At the LDA level, Gd2RuMnO6 (Fm-3m) shows a lowest zone-centre optic mode frequency (negative when imaginary) of -297.1 cm-1. At the MACE-MPA-0 (machine-learned potential) level, ZnSnN2 (zinc tin nitride) (R3m) shows a lowest zone-centre optic mode frequency (negative when imaginary) of 82.91 cm-1. According to SevenNet-0 (machine-learned potential), SrCaSn2O6 (P4/mmm) has a lowest zone-centre optic mode frequency (negative when imaginary) of -121.7 cm-1. According to PBE, wurtzite copper monoiodide (under uniaxial strain of +1.6% in the [0001] direction) has a lowest zone-centre optic mode frequency (negative when imaginary) of 42.11 cm-1. According to MACE-MPA-0 (machine-learned potential), Sn3Ge2Si (P3m1) has a lowest zone-centre optic mode frequency (negative when imaginary) of 41.06 cm-1. According to MACE-MPA-0 (machine-learned potential), PbCaZr2O6 (I-42m) has a lowest zone-centre optic mode frequency (negative when imaginary) of -131.9 cm-1. According to PET-OMat-S (machine-learned potential), ordered Si0.5Ge0.5 (P-3m1) (-4.5% [0001] uniaxial strain, lateral dimensions fixed) has a lowest zone-centre optic mode frequency (negative when imaginary) of 61.14 cm-1. According to PET-OMat-S (machine-learned potential), Ag3Cu2NiIn2 (Amm2) has a lowest zone-centre optic mode frequency (negative when imaginary) of 51.70 cm-1. At the LDA level, B1 germanium carbide (-1.5% equibiaxial strain in (001)) shows a lowest zone-centre optic mode frequency (negative when imaginary) of -136.6 cm-1. At the PET-OMat-S (machine-learned potential) level, AuNiSn2 (P3m1) shows a lowest zone-centre optic mode frequency (negative when imaginary) of 38.39 cm-1. According to SevenNet-0 (machine-learned potential), ScLuAl2S6 (P21/c) has a lowest zone-centre optic mode frequency (negative when imaginary) of 27.38 cm-1. According to LDA, ferroelectric LiNbO3 (R3c) (-3% biaxial strain in the (0001) plane) has a lowest zone-centre optic mode frequency (negative when imaginary) of 165.4 cm-1. According to r2SCAN+D3(BJ)-ATM, wurtzite ZnO (P63mc) (+0.8% uniaxial strain along [1-100]) has a lowest zone-centre optic mode frequency (negative when imaginary) of 91.29 cm-1. At the EAM (force field) level, Co2Pt2PdNi (C2/m) shows a lowest zone-centre optic mode frequency (negative when imaginary) of 81.60 cm-1. At the PBE+D3(BJ) level, HfS2 (P-3m1) (on the lattice of HfSe2) shows a lowest zone-centre optic mode frequency (negative when imaginary) of 137.5 cm-1. At the r2SCAN level, Ti2NbPt (Fm-3m) shows a lowest zone-centre optic mode frequency (negative when imaginary) of 165.7 cm-1. At the PBE+D3(BJ) level, ordered In0.5Ga0.5S (R3m) shows a lowest zone-centre optic mode frequency (negative when imaginary) of 56.88 cm-1. According to PET-MAD-S 1.6 (machine-learned potential), In3AsSb2 (I-4m2) (+2.25% biaxial strain in the (001) plane, other dimensions held) has a lowest zone-centre optic mode frequency (negative when imaginary) of 44.04 cm-1. According to PBEsol, monoclinic dilithium carbonate (+2.4% equibiaxial strain in (001)) has a lowest zone-centre optic mode frequency (negative when imaginary) of 98.33 cm-1, an ε∞ (isotropic average) of 2.470 and a long-wavelength index of refraction (isotropic average) of 1.572. Experiment gives unstrained Li2CO3 (monoclinic, C2/c) a refractive index of 1.43 (at 589 nm, lower of two listed values). At the PET-OMat-S (machine-learned potential) level, ordered Sn0.25Si0.75 (P-4m2) (-3% equibiaxial strain in (001)) shows a lowest zone-centre optic mode frequency (negative when imaginary) of 91.28 cm-1. According to r2SCAN, a freestanding sheet of SnPtSe4 has a lowest zone-centre optic mode frequency (negative when imaginary) of 84.00 cm-1. At the PET-OMat-S (machine-learned potential) level, Ge3C (P-6m2) shows a lowest zone-centre optic mode frequency (negative when imaginary) of 45.26 cm-1. At the PBE level, rock-salt AgCl (Fm-3m) (+2.4% biaxial strain in the (111) plane, other dimensions held) shows a lowest zone-centre optic mode frequency (negative when imaginary) of 65.39 cm-1. At the PBEsol level, NaLaMoO5 (P4/nmm) shows a lowest zone-centre optic mode frequency (negative when imaginary) of -73.83 cm-1, an ε∞ (isotropic average) of 3.633, a long-wavelength index of refraction (isotropic average) of 1.906 and an optical anisotropy Δn (ne − no) of -0.144.